Calculated properties

reaction Ni(tmeda)(C2H5)Cl* → Ni(tmeda)Cl* + C2H5* on Al-terminated Ni2Al3(10-11), tmeda: tetramethylethylenediamine
functional: rev-vdW-DF2
remark: this method missed its lab check; a bond is so stretched that an adsorbate may be little more than its pieces; a pose with a barely broken bond is lower
activation barrier from the adsorbed reactant: 0.30 eV